DFT results

| Formula | System | Theory | Remark | Result |
|---|---|---|---|---|
| pristine (111) facet of Cu | ordered monolayer of the phosphonic acid C11H25O3P (R-PO(OH)2 → RPO3H* + ½ H2, R = undecyl), molecules packed at 4.55 per nm², 1 to a cell | BEEF-vdW on rev-vdW-DF2 geometries | not checked against measurements | ΔE_rxn per molecule (vs uncoated surface + gas, negative if favourable) -1.42 eV; WF of the uncoated surface 4.98 eV |
| hydroxylated α-quartz SiO2(0001) (9.7 geminal silanols/nm²) | ordered monolayer of the aminosilane C6H17NSi (O-H* + R-SiMe2(NMe2) → O-SiMe2R* + HNMe2, R = ethyl), molecules packed at 3.25 per nm², 2 to a cell | r2SCAN+rVV10 on rev-vdW-DF2 geometries | not checked against measurements | ΔE_rxn per molecule (vs uncoated surface + gas, negative if favourable) -0.50 eV |
| bare TiN(100) | ordered monolayer of the phosphonic acid C11H25O3P (R-PO(OH)2 → RPO3H* + ½ H2, R = undecyl), 4.48 molecules per nm², 2 per cell | rev-vdW-DF2 | not checked against measurements | ΔE_rxn per molecule (vs uncoated surface + gas, negative if favourable) -3.92 eV; energy change per unit area on reaction of the gas with the uncoated surface (negative if energy is released) -17.6 eV/nm²; WF of the uncoated surface 3.19 eV |
| bare α-Al2O3(0001) | ordered monolayer of the phosphonic acid C11H25O3P (R-PO(OH)2 → RPO3H* + H*, R = undecyl, H* on a surface anion), 2.56 molecules per nm², 1 per cell | r2SCAN+rVV10 on rev-vdW-DF2 geometries | not checked against measurements; protons moved, so the layer isn't quite the equation's product; includes a rearrangement of the surface | ΔE_rxn per molecule (vs uncoated surface + gas, negative if favourable) -5.30 eV |
| H/Si(111) (1 ML, on-top sites) | ordered monolayer of the alkene C13H26 (Si-H* + R-CH=CH2 → Si-CH2CH2R*, R = undecyl), molecules packed at 5.21 per nm², 2 to a cell | rev-vdW-DF2 | not checked against measurements | ΔE_rxn per molecule (vs uncoated surface + gas, negative if favourable) -1.64 eV; energy change per unit area on reaction of the gas with the uncoated surface (negative if energy is released) -8.6 eV/nm² |
| bare Ru(0001) | ordered monolayer of the phosphonic acid C8H19O3P (R-PO(OH)2 → RPO3H* + ½ H2, R = octyl), 3.97 molecules per nm², 1 per cell | rev-vdW-DF2 | not checked against measurements | ΔE_rxn per molecule (vs uncoated surface + gas, negative if favourable) -2.63 eV; energy change per unit area on reaction of the gas with the uncoated surface (negative if energy is released) -10.4 eV/nm²; WF of the uncoated surface 5.34 eV |
| bare monoclinic HfO2(001) | ordered monolayer of the phosphonic acid C11H25O3P (R-PO(OH)2 → RPO3H* + H*, R = undecyl, H* on a surface anion), 2.53 molecules per nm², 2 per cell | optB88-vdW on rev-vdW-DF2 geometries | not checked against measurements; protons moved, so the layer isn't quite the equation's product; includes a rearrangement of the surface | ΔE_rxn per molecule (vs uncoated surface + gas, negative if favourable) -4.97 eV |
| pristine (111) facet of Au | ordered monolayer of the thiol C6HF5S (R-SH → RS* + ½ H2, R = pentafluorophenyl), molecules packed at 3.43 per nm², 2 to a cell | BEEF-vdW on rev-vdW-DF2 geometries | not checked against measurements; without the metal adatoms that real thiolates bind; without the herringbone reconstruction | ΔE_rxn per molecule (vs uncoated surface + gas, negative if favourable) -0.37 eV |
| clean anatase TiO2(101) surface | ordered monolayer of the alcohol C8H18O (R-OH → RO* + H*, R = octyl, H* on a surface anion), molecules packed at 3.45 per nm², 2 to a cell | r2SCAN+rVV10 on rev-vdW-DF2 geometries | not checked against measurements; protons moved, so the layer isn't quite the equation's product | ΔE_rxn per molecule (vs uncoated surface + gas, negative if favourable) -1.58 eV |
| pristine (110) facet of Mo | ordered monolayer of the thiol C12H23F3S (R-SH → RS* + ½ H2, R = 12,12,12-trifluorododecyl), molecules packed at 3.58 per nm², 1 to a cell | r2SCAN+rVV10 on rev-vdW-DF2 geometries | not checked against measurements | ΔE_rxn per molecule (vs uncoated surface + gas, negative if favourable) -3.68 eV; WF of the uncoated surface 4.76 eV |
| pristine (110) facet of Ta | ordered monolayer of the phosphonic acid C10H6F17O3P (R-PO(OH)2 → RPO3H* + ½ H2, R = 1H,1H,2H,2H-perfluorodecyl), molecules packed at 3.26 per nm², 1 to a cell | BEEF-vdW on rev-vdW-DF2 geometries | not checked against measurements | ΔE_rxn per molecule (vs uncoated surface + gas, negative if favourable) -3.29 eV; WF of the uncoated surface 4.99 eV |
| bare monoclinic ZrO2(-111) | ordered monolayer of the alcohol C18H38O (R-OH → RO* + H*, R = octadecyl, H* on a surface anion), 2.25 molecules per nm², 1 per cell | BEEF-vdW on rev-vdW-DF2 geometries | not checked against measurements | ΔE_rxn per molecule (vs uncoated surface + gas, negative if favourable) -2.35 eV |
| bare Cu2O(111) | ordered monolayer of C6H6O (R-OH → RO* + H*, R = phenyl, H* on a surface anion), 4.84 molecules per nm², 3 per cell | r2SCAN+rVV10 on rev-vdW-DF2 geometries | not checked against measurements; a non-stoichiometric surface may be more stable; not every molecule is bonded to the surface; protons moved, so the layer isn't quite the equation's product; includes a rearrangement of the surface | ΔE_rxn per molecule (vs uncoated surface + gas, negative if favourable) -1.35 eV |
| pristine (110) facet of W | ordered monolayer of the amine C4H11N (R-NH2 → RNH2*, R = butyl), molecules packed at 3.54 per nm², 1 to a cell | r2SCAN+rVV10 on rev-vdW-DF2 geometries | not checked against measurements | ΔE_rxn per molecule (vs uncoated surface + gas, negative if favourable) -1.55 eV; WF of the uncoated surface 5.01 eV |
| pristine (0001) facet of Co | ordered monolayer of the sulfonic acid C18H38O3S (R-SO3H → RSO3* + ½ H2, R = octadecyl), molecules packed at 4.76 per nm², 1 to a cell | rev-vdW-DF2 | not checked against measurements | ΔE_rxn per molecule (vs uncoated surface + gas, negative if favourable) -2.71 eV; energy change per unit area on reaction of the gas with the uncoated surface (negative if energy is released) -12.9 eV/nm²; WF of the uncoated surface 5.22 eV |
| bare Ag(111) | ordered monolayer of the carboxylic acid C9H18O2 (R-COOH → RCOO* + ½ H2, R = octyl), 3.97 molecules per nm², 2 per cell | rev-vdW-DF2 | not checked against measurements | ΔE_rxn per molecule (vs uncoated surface + gas, negative if favourable) -0.83 eV; energy change per unit area on reaction of the gas with the uncoated surface (negative if energy is released) -3.3 eV/nm²; WF of the uncoated surface 4.80 eV |